{"formula": "NaSbSTe", "sg": "Pmm2", "case": "external pressure of 4 GPa", "xc": "DFT (PBE)", "theoretical bandgap [eV]": 0.00}
{"formula": "Cd2ZnTe3", "sg": "Imm2", "case": "-0.75% uniaxial strain along [001]", "xc": "DFT (PBEsol)", "energy relative to the unstrained structure [meV/atom]": 0.164, "σ (uniaxial, tension positive) [GPa]": -0.217}
{"formula": "Ag2In2Si", "sg": "Cm", "xc": "AM05", "remark": "doubtful: it includes the strain energy of another functional's geometry", "formation energy per atom [eV per atom]": 0.17}
{"formula": "ordered TlGaSe1.5Te0.5", "sg": "P3m1", "case": "-2.4% uniaxial deformation along [11-20]", "xc": "PBE+D3(BJ)", "energy relative to the unstrained structure [meV/atom]": 2.159, "σ (uniaxial, tension positive) [GPa]": -1.096}